Simulation summary

Mo8P5 (space group Pm, monoclinic), neutral Mo vacancy (site 3 of 8), 26-atom supercell | SG4 | density of states within about 0.4 eV of the Fermi level: 0.623 states/eV per atom
hafnium diboride (space group P-3m1, trigonal), Er-for-Hf substitution, site fraction 1/18 | HSE06 hybrid DFT | density of states within about 0.4 eV of the Fermi level: 0.102 states/eV per atom | spin polarisation near the Fermi level: -42.42 % | net spin moment of the cell: 2.675 μB | largest spin moment on one atom: 2.827 μB
CrNi14Cu (space group P4/mmm) | r2SCAN-L | density of states within about 0.4 eV of the Fermi level: 1.355 states/eV per atom | spin polarisation near the Fermi level: -40.43 % | largest spin moment on one atom: 2.210 μB
Fe2PdMn2Co4 (space group C2/m) | DFT (PBEsol) (remark: doubtful) | density of states within about 0.4 eV of the Fermi level: 1.297 states/eV per atom | spin polarisation near the Fermi level: -22.12 % | largest spin moment on one atom: 2.184 μB | energy of mixing from Fe2PdMn6 and Fe2PdCo6 in the C2/m structure: 7.305 meV/atom